Simulation summary

| Formula | Case | Theory | Remark | Core-level Zn 2p binding-energy shift (relative to its element's mean in the defect-free film) [eV] |
|---|---|---|---|---|
| amorphous InGaZnO4 | Zn atom (neighbours O at 1.94, 1.95 and 2.02 Å; H at 1.66 Å; nearest metal Zn at 2.93 Å; 1.66 Å from the defect) at an O vacancy holding two H (charge 0; as two H on metals; the missing O was bonded to 3 In and 1 Zn; nearest metals In at 2.1 Å, In at 2.3 Å, Zn at 2.3 Å, In at 2.4 Å and Zn at 2.9 Å) | LAK ΔSCF on r2SCAN geometries | not checked against measurements; a learned potential made the glass; includes a lasting rearrangement of the glass | 0.14 |